According to DFT (r2SCAN), VKBr6 (I-4) has an ε_inf of 8.41.

According to DFT (r2SCAN), TaHgCsTe4 (I-4) has an ε_inf of 6.35, a min. optical phonon freq. of 23 cm⁻¹, a maximum phonon frequency ω_max at Γ (with NAC) of 220 cm⁻¹ and a ν(Cs) with the other atoms fixed of 38 cm⁻¹.

Experimentally, CaF2 (Fm-3m) has an electronic permittivity of 2.05. According to hybrid DFT (HSE06), alpha-CaF2 has an ε_inf of 2.10, a min. optical phonon freq. of 245 cm⁻¹ and a maximum vibrational wavenumber of 469 cm⁻¹.

According to hybrid DFT (HSE06), Nb2BiCsO7 (Pmc21) has an ε_inf of 4.17, a lowest zone-center optical phonon frequency of 35 cm⁻¹ and a maximum phonon frequency ω_max at Γ (with NAC) of 973 cm⁻¹.